- ScNi$_{3}$H (111) (Pm$\bar{3}$m), spin polarisation off: r2SCAN+rVV10 surface energy per unit area 1.66 J/m^2
- ZrTcP (P$\bar{6}$2m): r²SCAN net magnetic moment μ 0.00 μB per atom
- NbRh (P4/mmm): r2SCAN+rVV10 formation energy from the elements -0.45 eV per atom
- YZrTe (001) (P4/nmm): PBE work function 2.88 eV
- GeS (Pca2$_{1}$): rev-vdW-DF2 formation energy from the elements -0.30 eV per atom [observed: GeS (orthorhombic, Pnma): formation enthalpy -69 kJ/mol]
- RbBaH$_{3}$ (P4/nmm): r²SCAN calculated density 3.46 g/cc, energy above the lowest-energy combination of other phases 37 meV/atom, atomisation energy per atom 2.41 eV per atom
- B19 AuCd (001) (Pmma): r²SCAN surface energy per unit area 0.74 J/m^2
- MgIn$_{2}$Te$_{2}$O$_{10}$ (P4$_{2}$/mnm): HSE06+D3 computed lowest direct bandgap 2.95 eV, calculated density 6.43 g/cc, energy above the lowest-energy combination of other phases 29 meV/atom
- Ta-doped WS$_{2}$ (10^20.67 cm⁻³) grown at 1100 °C with an anion share of 0.9: our DFT code (r2SCAN) log₁₀ of the valence-band hole concentration in cm⁻³ 20.67, acceptor binding energy 0.110 eV, supersaturation expressed as a chemical potential difference -0.0825 eV
- SrCoN (Cmcm): r2SCAN+rVV10 calculated density 4.81 g/cc, energy above the lowest-energy combination of other phases 36 meV/atom, atomisation energy per atom 4.49 eV per atom, DOS at E$_{F}$ 0.23 per eV per atom
- Tl5TeI3 (P1): r2SCAN+rVV10 volume per atom 39.1 Å³/atom
- ScAu$_{2}$Sn (Fm$\bar{3}$m): r²SCAN computed bandgap 0.00 eV
- SnGeO$_{3}$ (P2$_{1}$/c): HSE06+D3 computed lowest direct bandgap 2.36 eV, calculated density 6.41 g/cc, energy above the lowest-energy combination of other phases 64 meV/atom
- Nb-doped MoSe$_{2}$ (10^20.6 cm⁻³) grown at 1100 °C with an anion share of 0.8: our DFT code (r2SCAN) log₁₀ of the valence-band hole concentration in cm⁻³ 20.60, acceptor binding energy 0.0840 eV, supersaturation expressed as a chemical potential difference -0.277 eV
- Li-doped ZnTe (10^15.87 cm⁻³) grown at 1000 °C with an anion share of 0.45: VASP (PBEsol) log₁₀ of the valence-band hole concentration in cm⁻³ 18.80, acceptor binding energy 0.0447 eV, supersaturation expressed as a chemical potential difference -1.39 eV
- ScCu$_{2}$TmS$_{4}$ (P2/m): r²SCAN volume per atom 18.8 Å³/atom
- In$_{2}$O(PO$_{4}$) (P$\bar{1}$): HSE06 computed bandgap 3.45 eV
- BaRhPb (010) (Pnma): PBE work function 2.86 eV
- Ca$_{2}$Y$_{6}$S$_{7}$ (Fm$\bar{3}$m): r2SCAN+rVV10 volume per atom 22.4 Å³/atom
- CsCdSbSe3 (P2_1/c, monoclinic): r2SCAN+rVV10 net magnetic moment μ 0.00 μB per atom
- NaCuTe (P4/nmm): r2SCAN+rVV10 computed bandgap 1.25 eV
- PbCu$_{2}$O$_{2}$ (C2/c): r2SCAN+rVV10 formation energy from the elements -0.81 eV per atom
- Yb$_{3}$Ag$_{2}$Te$_{4}$ (F$\bar{4}$3m): r2SCAN+rVV10 calculated density 8.14 g/cc, energy above the lowest-energy combination of other phases 37 meV/atom, atomisation energy per atom 3.78 eV per atom, DOS at E$_{F}$ 0.33 per eV per atom
- Sm$_{2}$O$_{2}$(SO$_{4}$) (C2/c): r²SCAN volume per atom 12.5 Å³/atom